First-principles data

DFT-LDA run on Y,Ta co-doped antipolar orthorhombic Pbca Hf0.5Zr0.5O2 with 6.25% Y and 6.25% Ta on the cation sites, zero stress, one Hf14Zr14Y2Ta2O64 special quasirandom structure (SQS) (remark: not checked against measurements) finished: smallest pseudocubic lattice constant = 4.978 angstrom, intermediate pseudo-cubic cell parameter = 5.026 angstrom, longest pseudocubic lattice parameter = 5.196 angstrom